DFT results

monoclinic SbP4TaO10 (Pc, #7), biaxially strained by -0.5% in the (010) plane | HSE06+D3(BJ) | calculated smallest direct gap 2.672 eV
CsCl-type AlRu, biaxially strained by -1.2% in the (001) plane | PBEsol (remark: without LO-TO splitting) | highest zone-center phonon frequency 334 cm-1
hexagonal tantalum tungsten selenide (TaWSe4) (P-6m2, #187), uniaxially strained by +2% along [11-20], zero transverse strain | PBE+D3(BJ) | density of states within about 0.2 eV of the Fermi level 0.433 states/eV per atom | energy relative to the unstrained cell 4.166 meV/atom | uniaxial stress, positive in tension 3.281 GPa
tetragonal ZnAg2SiSe4 (I-4, #82) | PBEsol | elastic Debye temperature 208.4 K
orthorhombic zirconium molybdenum iridium silicide (ZrMoIr2Si2) (Pmc21, #26) | r2SCAN | lattice constant a 3.854 Å | lattice constant b 7.276 Å | lattice constant c 6.442 Å | density 11.54 g/cm³ | mean distance to the nearest neighbour 2.485 Å | shortest distance from Zr to its first shell of neighbours 2.733 Å
CeNi4Si (Cmmm), -1.5% biaxial strain in the (001) plane | SevenNet-l3i5 (machine-learned potential) | volume 13.6 Å³/atom
trigonal magnesium tin oxide (MgSn2O3) (P3m1, #156) | PBE (remark: doubtful: the gap is so narrow that the bands may be inverted) | mean electron effective mass 0.47 m_e
tetragonal calcium cadmium fluoride (CaCdF4) (P4/nmm, #129) | PBE+D3(BJ) | hole mass (harmonic mean over directions) 1.220 m_e